{"compound": "La2SnSi", "space_group": "Amm2", "method": "r²SCAN", "mean atoms-in-molecules (AIM) basin volume for La [Å3]": 26.1, "mean atoms-in-molecules (AIM) basin volume for Sn [Å3]": 34.6, "mean atoms-in-molecules (AIM) basin volume for Si [Å3]": 29.4}
{"compound": "V3SiC2", "space_group": "P63/mmc", "method": "r²SCAN", "mean atoms-in-molecules (AIM) basin volume for V [Å3]": 8.3, "mean atoms-in-molecules (AIM) basin volume for Si [Å3]": 17.0, "mean atoms-in-molecules (AIM) basin volume for C [Å3]": 10.4}
{"compound": "Ca₂Zn₂In", "space_group": "C2/m", "method": "r²SCAN", "mean atoms-in-molecules (AIM) basin volume for Ca [Å3]": 16.2, "mean atoms-in-molecules (AIM) basin volume for Zn [Å3]": 30.1, "mean atoms-in-molecules (AIM) basin volume for In [Å3]": 32.0}
{"compound": "LaRh₆P₄", "space_group": "P6̄m2", "method": "r²SCAN", "mean atoms-in-molecules (AIM) basin volume for La [Å3]": 18.1, "mean atoms-in-molecules (AIM) basin volume for Rh [Å3]": 14.7, "mean atoms-in-molecules (AIM) basin volume for P [Å3]": 13.4}
{"compound": "C₁₅H₁₂N₁₀O₂", "space_group": "P1̄", "method": "r2SCAN+rVV10", "mean atoms-in-molecules (AIM) basin volume for C [Å3]": 8.8, "mean atoms-in-molecules (AIM) basin volume for H [Å3]": 5.1, "mean atoms-in-molecules (AIM) basin volume for O [Å3]": 17.6, "mean atoms-in-molecules (AIM) basin volume for N [Å3]": 14.5}
{"compound": "Mg₂Au₈Ge", "space_group": "Immm", "method": "r²SCAN", "mean atoms-in-molecules (AIM) basin volume for Mg [Å3]": 5.6, "mean atoms-in-molecules (AIM) basin volume for Au [Å3]": 21.5, "mean atoms-in-molecules (AIM) basin volume for Ge [Å3]": 13.2}
{"compound": "Ba₂AgTe", "space_group": "Cmcm", "method": "r2SCAN+rVV10", "mean atoms-in-molecules (AIM) basin volume for Ba [Å3]": 32.2, "mean atoms-in-molecules (AIM) basin volume for Ag [Å3]": 41.5, "mean atoms-in-molecules (AIM) basin volume for Te [Å3]": 54.8}
{"compound": "Sr₂Y₃Sn₄", "space_group": "P2₁/c", "method": "r²SCAN", "mean atoms-in-molecules (AIM) basin volume for Sr [Å3]": 21.5, "mean atoms-in-molecules (AIM) basin volume for Y [Å3]": 18.9, "mean atoms-in-molecules (AIM) basin volume for Sn [Å3]": 44.6}
{"compound": "K₇PbBi₂B₁₅O₃₀", "space_group": "R32", "method": "r²SCAN", "mean atoms-in-molecules (AIM) basin volume for K [Å3]": 21.0, "mean atoms-in-molecules (AIM) basin volume for Pb [Å3]": 24.4, "mean atoms-in-molecules (AIM) basin volume for Bi [Å3]": 18.6, "mean atoms-in-molecules (AIM) basin volume for B [Å3]": 1.7, "mean atoms-in-molecules (AIM) basin volume for O [Å3]": 17.5}
{"compound": "Li₂CoGaF₈", "space_group": "Cmmm", "method": "r2SCAN+U", "mean atoms-in-molecules (AIM) basin volume for Li [Å3]": 2.9, "mean atoms-in-molecules (AIM) basin volume for Co [Å3]": 7.5, "mean atoms-in-molecules (AIM) basin volume for Ga [Å3]": 6.6, "mean atoms-in-molecules (AIM) basin volume for F [Å3]": 13.2}
{"compound": "LaMnFeP₂", "space_group": "I4̄m2", "method": "r²SCAN", "mean atoms-in-molecules (AIM) basin volume for La [Å3]": 21.6, "mean atoms-in-molecules (AIM) basin volume for Mn [Å3]": 11.3, "mean atoms-in-molecules (AIM) basin volume for Fe [Å3]": 12.0, "mean atoms-in-molecules (AIM) basin volume for P [Å3]": 21.1}
{"compound": "CrTiIrO₆", "space_group": "P4₂nm", "method": "r2SCAN+U", "mean atoms-in-molecules (AIM) basin volume for Cr [Å3]": 7.4, "mean atoms-in-molecules (AIM) basin volume for Ti [Å3]": 6.8, "mean atoms-in-molecules (AIM) basin volume for Ir [Å3]": 11.4, "mean atoms-in-molecules (AIM) basin volume for O [Å3]": 11.3}